DFT results

Task: estimate the ωB97M-V//ωB97X-D3(BJ) result for the TaHF⁻ + H dissociation channel of isolated TaH<sub>2</sub>F⁻ (remark: not checked against measurements; a ground state's spin is unsure).
Answer: 0 K dissociation energy 2.82 eV

Task: estimate the ωB97M-V//ωB97X-D3(BJ) result for the gas-phase dissociation Si2H5(NiPr2)⁺ → SiH3SiHN(CH(CH3)2)2⁺ + H (parent molecule: (diisopropylamino)disilane) (remark: not checked against measurements).
Answer: 0 K dissociation energy 1.88 eV

Task: estimate the ωB97M-V//ωB97X-D3(BJ) result for the gas-phase dissociation AlCl2(NEt2)⁺ → AlCl2 + NEt2⁺ (rearranged) (remark: not checked against measurements).
Answer: 0 K dissociation energy 1.03 eV

Q: What does ωB97M-V//ωB97X-D3(BJ) give for the gas-phase dissociation SiClBr3⁻ → SiBr3⁻ + Cl (remark: not checked against measurements)?
A: The 0 K dissociation energy is 2.49 eV.

Task: estimate the ωB97M-V//ωB97X-D3(BJ) result for the CClI + F⁺ dissociation channel of isolated CFClI⁺ (remark: not checked against measurements).
Answer: 0 K dissociation energy 13.89 eV

Task: estimate the ωB97M-V//ωB97X-D3(BJ) result for the gas-phase dissociation AgCp⁻ → Ag + Cp⁻ (remark: not checked against measurements).
Answer: 0 K dissociation energy 1.00 eV

Q: What does ωB97M-V//ωB97X-D3(BJ) give for the fragmentation of gaseous BH(CO)⁺ to B(CO)⁺ and a neutral H atom (remark: not checked against measurements)?
A: The 0 K dissociation energy is 3.71 eV.

Task: estimate the ωB97M-V//ωB97X-D3(BJ) result for the gas-phase dissociation HNO3⁻ (much stretched) → HONO⁻ + O (parent molecule: nitric acid) (remark: not checked against measurements).
Answer: 0 K dissociation energy 3.60 eV